- solid Sm(C4H14NSi2)3(thf)2 (C4H14NSi2 has SMILES C[SiH](C)[N-][SiH](C)C), molecular crystal, space group P21/c, 4 formula units per primitive cell: rev-vdW-DF2 mean Sm-N bond length 2.325 Å, mean Sm-O bond length 2.463 Å, shortest intermolecular Si-H contact 3.13 Å, shortest intermolecular H-H contact 2.15 Å, shortest intermolecular C-H contact 2.87 Å